1. hexagonal close-packed ruthenium, r²SCAN geometry: LAK + Boltzmann transport with a constant relaxation time (remark: the same calculation in r2SCAN missed its lab check on Hall coefficients for a constant mean free path) low-field Hall coefficient R0 for H ∥ a at T = 295 K 0.969 ×10⁻¹⁰ m³/C, RH (ordinary, B → 0, B ∥ c, T = 295 K, negative if electron-like) 0.845 ×10⁻¹⁰ m³/C, orientationally averaged weak-field ordinary Hall coefficient at 295 K 0.928 ×10⁻¹⁰ m³/C
2. CsCl-type TiFe, r²SCAN geometry: LAK + Boltzmann transport with a constant mean free path (remark: the same calculation in r2SCAN missed its lab check) ordinary Hall coefficient for ωcτ ≪ 1 at 295 K (RH < 0 for electrons) 3.92 ×10⁻¹⁰ m³/C
3. MgAg2Cd [Fm-3m], r²SCAN geometry: r2SCAN + Boltzmann transport with a constant relaxation time (remark: this method missed its lab check on Hall coefficients for a constant mean free path) ordinary Hall coefficient for ωcτ ≪ 1 at 295 K (RH < 0 for electrons) 0.196 ×10⁻¹⁰ m³/C
4. Ca2Pd2Ag [Immm], r2SCAN structure, axes a < b < c: PBEsol + Boltzmann transport with a constant mean free path (remark: the same calculation in r2SCAN missed its lab check) low-field Hall coefficient R0 for H ∥ a at T = 295 K -2.85 ×10⁻¹⁰ m³/C, ordinary RH (B ∥ b, B → 0, 295 K) -4.53 ×10⁻¹⁰ m³/C, RH (ordinary, B → 0, B ∥ c, T = 295 K, negative if electron-like) -1.94 ×10⁻¹⁰ m³/C, orientationally averaged weak-field ordinary Hall coefficient at 295 K -3.11 ×10⁻¹⁰ m³/C
5. CrGa4 [Im-3m], r²SCAN geometry: PBEsol + Boltzmann transport with a constant relaxation time (remark: the same calculation in r2SCAN missed its lab check on Hall coefficients for a constant mean free path; the mean Hall coefficient's sign depends on the scattering that is assumed; may not be converged) ordinary Hall coefficient for ωcτ ≪ 1 at 295 K (RH < 0 for electrons) -11.0 ×10⁻¹⁰ m³/C
6. CaGe [Cmcm], relaxed using the r2SCAN functional, c the shortest axis and b the longest: LAK + Boltzmann transport with a constant mean free path (remark: the same calculation in r2SCAN missed its lab check; the mean Hall coefficient's sign depends on the scattering that is assumed; so anisotropic that a polycrystal's value can lie far from the mean) low-field Hall coefficient R0 for H ∥ a at T = 295 K -13.2 ×10⁻¹⁰ m³/C, ordinary RH (B ∥ b, B → 0, 295 K) 8.18 ×10⁻¹⁰ m³/C, RH (ordinary, B → 0, B ∥ c, T = 295 K, negative if electron-like) -4.12 ×10⁻¹⁰ m³/C, orientationally averaged weak-field ordinary Hall coefficient at 295 K -3.05 ×10⁻¹⁰ m³/C
7. IrCuAl2 [Cmme], geometry optimized at the r²SCAN level, axis convention a < c < b: r2SCAN + Boltzmann transport with a constant relaxation time (remark: this method missed its lab check on Hall coefficients for a constant mean free path; a component's sign depends on the scattering that is assumed; so anisotropic that a polycrystal's value can lie far from the mean) low-field Hall coefficient R0 for H ∥ a at T = 295 K 68.4 ×10⁻¹⁰ m³/C, ordinary RH (B ∥ b, B → 0, 295 K) 30.3 ×10⁻¹⁰ m³/C, RH (ordinary, B → 0, B ∥ c, T = 295 K, negative if electron-like) 27.5 ×10⁻¹⁰ m³/C, orientationally averaged weak-field ordinary Hall coefficient at 295 K 42.1 ×10⁻¹⁰ m³/C
8. Mg2Ni3Si [R-3m], r²SCAN geometry: r2SCAN + Boltzmann transport with a constant mean free path (remark: this method missed its lab check; a component's sign depends on the scattering that is assumed; so anisotropic that a polycrystal's value can lie far from the mean) low-field Hall coefficient R0 for H ∥ a at T = 295 K 2.68 ×10⁻¹⁰ m³/C, RH (ordinary, B → 0, B ∥ c, T = 295 K, negative if electron-like) 6.75 ×10⁻¹⁰ m³/C, orientationally averaged weak-field ordinary Hall coefficient at 295 K 4.04 ×10⁻¹⁰ m³/C
9. Li5Tl2 [R-3m], r²SCAN geometry: LAK + Boltzmann transport with a constant mean free path (remark: the same calculation in r2SCAN missed its lab check; a component's sign depends on the scattering that is assumed) low-field Hall coefficient R0 for H ∥ a at T = 295 K 1.09 ×10⁻¹⁰ m³/C, RH (ordinary, B → 0, B ∥ c, T = 295 K, negative if electron-like) 1.06 ×10⁻¹⁰ m³/C, orientationally averaged weak-field ordinary Hall coefficient at 295 K 1.08 ×10⁻¹⁰ m³/C
10. CaNiH3 [Pm-3m], r²SCAN geometry: LAK + Boltzmann transport with a constant relaxation time (remark: the same calculation in r2SCAN missed its lab check on Hall coefficients for a constant mean free path) ordinary Hall coefficient for ωcτ ≪ 1 at 295 K (RH < 0 for electrons) 1.64 ×10⁻¹⁰ m³/C
11. LiPtAl2 [Fm-3m], r²SCAN geometry: r2SCAN + Boltzmann transport with a constant mean free path (remark: this method missed its lab check) ordinary Hall coefficient for ωcτ ≪ 1 at 295 K (RH < 0 for electrons) 2.34 ×10⁻¹⁰ m³/C
12. ScNi2Ga [Fm-3m], r2SCAN structure: r2SCAN with spin–orbit coupling + Boltzmann transport with a constant relaxation time (remark: the same calculation in r2SCAN missed its lab check on Hall coefficients for a constant mean free path) ordinary Hall coefficient for ωcτ ≪ 1 at 295 K (RH < 0 for electrons) 0.853 ×10⁻¹⁰ m³/C